Calculated properties

ωB97X-D3(BJ) run on gaseous Si(tBu)F3, name: (tert-butyl)trifluorosilane finished: net atomic charge of silicon in the Hirshfeld scheme = 0.56 e, t-butyl Hirshfeld charge = 0.01 e, Hirshfeld charge on each F atom = -0.19 e